First-principles data

1. AgAsF4 [Pmn2_1]: AM05 electron effective mass 0.81 m_e
2. TiSHCl [R3m], +1.6% (0001) biaxial strain: r²SCAN+D3(BJ) theoretical band gap 1.39 eV
3. Mn4Pd3Ni [I4/mmm]: DFT (r2SCAN) density of states within about 0.2 eV of the Fermi level 0.317 states/eV per atom, spin polarisation near the Fermi level -7.74 %, largest spin moment on one atom 4.139 μB, orbital moment of the most magnetic element 0.011 μB
4. ordered GaSe0.75S0.25 [P1], Cm ordering, 39% unlike pairs: HSE06+D3 volume 24.4 Å³/atom
5. AgAu3Hg4S4 [P-1], +3% (100) biaxial strain: DFT (PBEsol) energy relative to the unstrained cell 5.606 meV/atom, mean in-plane stress, positive in tension 1.233 GPa
6. TaRhCoZn [F-43m]: PBEsol+SOC magnetic moment 0.15 μB/atom
7. UAgAl [P6_3/mmc]: SevenNet-l3i5 (machine-learned potential) elastic constant C44 53.47 GPa, Poisson's ratio (Hill average) 0.277, longitudinal speed of sound in a polycrystal 3.956 km/s, transverse speed of sound in a polycrystal 2.197 km/s, elastic Debye temperature 268.7 K
8. HfPd2In [P4/mmm], uniaxially strained by -1.5% along [100]: DFT (r2SCAN) (remark: without LO-TO splitting) highest zone-center phonon 163 cm-1
9. MgPd4Pt4 [I4/mmm]: SCAN theoretical band gap 0.00 eV
10. NiAuIn [Imma], uniaxially strained by +1.6% along [010], zero transverse strain: DFT (r2SCAN) theoretical band gap 0.00 eV
11. NiAu5In4 [C2/m]: hybrid DFT (HSE06) theoretical band gap 0.00 eV
12. Ni2CuSn [P4/mmm], constrained to the Pd2CuSn lattice: LDA (VWN) density of states within about 0.2 eV of the Fermi level 0.661 states/eV per atom, mean Fermi velocity 4.058 10⁵ m/s, largest spin moment on one atom 0.000 μB
13. Ba2Tl2O5 [Ima2]: MACE-MPA-0 (machine-learned potential) (remark: without LO-TO splitting) highest zone-center phonon 494 cm-1
14. BaAl4O7 [C2/c], uniaxially strained by +2.4% along [001]: hybrid DFT (HSE06) longest distance from Al to its first shell of neighbours 1.820 Å, mean transverse strain -0.572 %
15. HfMoFe [Imma]: SevenNet-0 (machine-learned potential) lowest optical phonon at the zone centre (negative if imaginary) 79.15 cm⁻¹
16. Pt3Al4 [R-3m]: MS2 density of states within about 0.2 eV of the Fermi level 0.365 states/eV per atom
17. AgAuSn [F-43m]: DFT-LDA elastic constant C44 13.56 GPa, Poisson's ratio (Hill average) 0.454, longitudinal speed of sound in a polycrystal 3.252 km/s, transverse speed of sound in a polycrystal 0.947 km/s, elastic Debye temperature 115.9 K
18. Cu2Ga2Sn [P-3m1]: PET-OMat-S (machine-learned potential) formation energy 0.03 eV/atom
19. V2Nb3MoC4 [P3m1]: DFT (PBEsol) formation energy -0.25 eV/atom
20. Ti6NbAl5 [P2/m]: DFT (r2SCAN) volume 16.3 Å³/atom
21. ordered Sc0.2In0.6Al0.2N [Imm2]: DFT-LDA electron effective mass 0.14 m_e
22. Pt2SiGe2 [R3m]: PET-OMAD-S (machine-learned potential) formation energy 0.10 eV/atom
23. BaPt2P [I41/amd]: DFT (r2SCAN) volume 26.2 Å³/atom
24. MoPt3Cu2 [P4/mmm], +0.5% (001) biaxial strain: EAM (force field) energy relative to the unstrained cell 0.240 meV/atom, mean in-plane stress, positive in tension 0.558 GPa
25. AuAlS2 [I-42d]: MS0 volume 20.6 Å³/atom
26. Mo3CAs [Cmcm], +0.5% biaxial strain in the (001) plane: r²SCAN+SOC density of states within about 0.2 eV of the Fermi level 0.724 states/eV per atom, energy relative to the unstrained cell 0.714 meV/atom, mean in-plane stress, positive in tension 1.622 GPa
27. Sr4Al5Sn [Amm2]: WC (remark: doubtful: it includes the strain energy of another functional's geometry) formation energy -0.28 eV/atom
28. RbZnCoH6 [P312]: DFT (PBEsol) lattice constant a 4.415 Å, lattice constant c 5.915 Å, density 3.590 g/cm³, mean distance to the nearest neighbour 1.686 Å
29. Mg3Pb4S7 [R-3m]: PET-MAD-S 1.6 (machine-learned potential) lowest optical phonon at the zone centre (negative if imaginary) 30.63 cm⁻¹
30. Co3BSn [Pm-3m]: MACE-MPA-0 (machine-learned potential) (remark: without LO-TO splitting) highest zone-center phonon 582 cm-1
31. VCoNiSi3 [R3m], uniaxially strained by +1.5% along [1-100]: DFT (PBEsol) refractive index at 193 nm 1.668, extinction coefficient at 193 nm 2.681
32. MgAg2TeSe4 [Imma], +1% (010) biaxial strain: hybrid DFT (HSE06) theoretical band gap 0.00 eV